| Formula | Space group | Method | Result |
|---|---|---|---|
| MnRh4Ir | Cmmm, no. 65 | DFT-r2SCAN | net magnetization 0.28 T; electron spin polarisation at ε_F 31 % |
| Na3Cd2ZrO6 | C2/m, no. 12 | DFT-r2SCAN | net magnetization 0.076 T; electron spin polarisation at ε_F -100 % |
| Rb3Na2UF9 | P-3m1, no. 164 | r²SCAN+U | net magnetization 0.086 T |
| La4MnSi3O13 | P63 | r²SCAN+U | net magnetization 0.21 T |
| BiFeCr2O8 | C2/m, no. 12 | r²SCAN+U | net magnetization 0.090 T |
| Cs3Cr2Se4 | C2/c, no. 15 | r²SCAN+rVV10 | net magnetization 0.27 T; electron spin polarisation at ε_F 100 % |
| Cs2Zn3NpF12 | R-3m | DFT-r2SCAN | net magnetization 0.11 T |
| RbNaUBr6 | P-31c, no. 163 | r²SCAN+U | net magnetization 0.065 T |